Computed values

- zincblende GaAs, iridium replacing gallium (Ir(Ga)), charge +1, spin 1/2, about C3v symmetry, nucleus: As with 4 Ga at 2.45 to 2.46 Å, 6.22 Å from the atom with the most spin, mean of 3 alike: DFT-HSE06 (remark: sensitive to the k-mesh; the isotropic part lacks core polarization; in a test radical the isotropic part was over 25% off the all-electron value) ⁷⁵As A-tensor principal value closest to zero 32.0 MHz, ⁷⁵As A-tensor principal value (second largest in magnitude) 32.8 MHz, ⁷⁵As principal hyperfine coupling constant of largest magnitude 49.8 MHz